First-principles data

HSE gives Al_i⁰ in CaRhAl11 (P-1, no. 2) (26-atom cell, from the pure elements) (remark: doubtful: it includes the strain energy of another functional's geometry) a ΔE_f of 2.66 eV.
SevenNet-l3i5 (machine-learned potential) predicts that V_Pd⁰ in Pd3AuP8 (R-3, no. 148) (24-atom cell, from the pure elements) has a ΔE_f of 3.10 eV.
SG4 predicts that V_Ru⁰ (site 1 of 3) in Ru3IrCu2Al6 (P4mm, no. 99) (48-atom cell, from the pure elements) (remark: doubtful: it includes the strain energy of another functional's geometry) has a ΔE_f of 1.52 eV.
PET-OMat-S+D3(BJ) (machine-learned potential) predicts that V_S⁰ (site 3 of 6) in Cd2ZnS3 (Cm, no. 8) (36-atom cell, from the pure elements) has a ΔE_f of 2.88 eV.
GGA-PBEsol predicts that V_C⁰ (site 1 of 2) in ordered Ta0.5Nb0.5C (R3m, no. 160) (28-atom cell, from the pure elements) has a ΔE_f of 1.74 eV.
r²SCAN predicts that V_Hf⁰ in HfPtAl (P-62c, no. 190) (36-atom cell, from the pure elements) has a ΔE_f of 3.38 eV.
LDA gives a neutral Hf vacancy (4-fold site) in Hf3ZrS5Te3 (Pm) (24-atom cell, from the pure elements) (remark: doubtful: it includes the strain energy of another functional's geometry) a ΔE_f of 5.31 eV.
GGA-PBEsol predicts that Sb_i⁰ in La3Sb2S (P-3m1, no. 164) (24-atom cell, from the pure elements) has a ΔE_f of 2.16 eV.
GGA-PBEsol predicts that a neutral S vacancy in GdTlS2 (R-3m) (28-atom cell, from the pure elements) has a ΔE_f of 3.81 eV.
PBEsol+D3(BJ) predicts that a neutral Ga vacancy (site 6 of 7) in Ga7PSb6 (P1) (28-atom cell, from the pure elements) (remark: doubtful: it includes the strain energy of another functional's geometry) has a ΔE_f of 2.09 eV.
PET-MAD-S 1.6 (machine-learned potential) predicts that V_Cd⁰ (site 4 of 6) in ordered Mg0.25Cd0.75S0.75Te0.25 (Cm, no. 8) (32-atom cell, from the pure elements) has a ΔE_f of 2.49 eV.
optB88-vdW predicts that a neutral S vacancy (site 1 of 2) in Sc4S3 (Cmmm) (28-atom cell, Sc-rich) (remark: doubtful: it includes the strain energy of another functional's geometry) has a ΔE_f of 0.91 eV.
MACE-MPA-0 (machine-learned potential) predicts that a neutral As-on-Al antisite in In3AlAs3Sb (Pm) (32-atom cell, from the pure elements) has a ΔE_f of 1.50 eV.
r²SCAN predicts that S_Se⁰ (site 2 of 4) in Mg3Cd3S2Se4 (Cm, no. 8) (36-atom cell, from the pure elements) has a ΔE_f of -0.27 eV.
GGA-PBEsol predicts that a neutral Hf vacancy (site 1 of 2) in Hf4Ta2Al3C3 (C2/c) (24-atom cell, from the pure elements) has a ΔE_f of 5.18 eV.
PET-MAD-S 1.6 (machine-learned potential) predicts that Ga_S⁰ (5-fold site) in Ag3GaBi3S8 (R-3m, no. 166) (30-atom cell, from the pure elements) has a ΔE_f of 0.36 eV.
r²SCAN predicts that Ir_Sc⁰ in Sc2IrCrO8 (Cmmm, no. 65) (24-atom cell, from the pure elements) has a ΔE_f of 6.25 eV.
r²SCAN gives V_Se⁰ (site 2 of 4) in ordered GeS0.5Se0.5 (Cm, no. 8) (48-atom cell, from the pure elements) (remark: doubtful: it relaxed to a cell whose proportions differ from the given one's by over 8%) a ΔE_f of 2.56 eV.
r²SCAN gives He_i⁰ in K2CrOF5 (C2/c, no. 15) (36-atom cell, from the pure elements) a ΔE_f of 0.35 eV.
GGA-PBEsol gives a neutral As vacancy (site 4 of 5) in In2Ga4As5Sb (Pm) (48-atom cell, from the pure elements) (remark: doubtful) a ΔE_f of 2.43 eV.
HSE predicts that V_Rh⁰ (site 1 of 2) in Ta2Rh3 (Fdd2, no. 43) (30-atom cell, Rh-rich) (remark: doubtful: it includes the strain energy of another functional's geometry) has a ΔE_f of 2.73 eV.
GGA-PBEsol gives a neutral Ba vacancy in Ba2Ag6As5 (I4/mmm) (26-atom cell, from the pure elements) a ΔE_f of 3.56 eV.
MACE-MPA-0 (machine-learned potential) gives V_Pd⁰ (site 5 of 5) in ScPd14Ag (P4/mmm, no. 123) (32-atom cell, from the pure elements) a ΔE_f of 1.29 eV.
MACE-MPA-0 (machine-learned potential) predicts that V_Ti⁰ (site 1 of 3) in Ti5Ga2Sn (Fmmm, no. 69) (32-atom cell, from the pure elements) has a ΔE_f of 1.82 eV.
HSE predicts that a neutral Ni vacancy (7-fold site) in ZrNi3Ge2 (P63/mmc) (36-atom cell, from the pure elements) (remark: doubtful: it includes the strain energy of another functional's geometry) has a ΔE_f of 1.00 eV.
r²SCAN predicts that V_Ta⁰ in Sr3Ta4O12 (Im-3, no. 204) (38-atom cell, from the pure elements) has a ΔE_f of 6.25 eV.
r²SCAN predicts that V_Na⁰ (site 2 of 2) in RbNa2AcI6 (R3, no. 146) (30-atom cell, from the pure elements) has a ΔE_f of 4.08 eV.
PBEsol+D3(BJ) predicts that Ga_In⁰ (site 1 of 5) in In5Ga2PSb6 (Cm, no. 8) (42-atom cell, from the pure elements) (remark: doubtful: it includes the strain energy of another functional's geometry) has a ΔE_f of -0.02 eV.
HSE predicts that a neutral Hf vacancy (site 3 of 3) in Hf6VC7 (C2/m) (42-atom cell, from the pure elements) (remark: doubtful: it includes the strain energy of another functional's geometry) has a ΔE_f of 8.97 eV.
PET-OMat-S (machine-learned potential) gives V_Ga⁰ (next to 3 P and 1 Sb) in ordered GaP0.75As0.125Sb0.125 (Amm2, no. 38) (32-atom cell, from the pure elements) a ΔE_f of 2.71 eV.
MACE-MPA-0+D3(BJ) (machine-learned potential) gives V_S⁰ (site 2 of 3) in a sheet of ZnPS3 (30-atom cell, from the pure elements) a ΔE_f of 1.46 eV.
r2SCAN+SOC predicts that Ga_Cu⁰ in Y2Pd4CuGa3 (P-4m2, no. 115) (40-atom cell, from the pure elements) (remark: doubtful: it includes the strain energy of another functional's geometry) has a ΔE_f of -0.74 eV.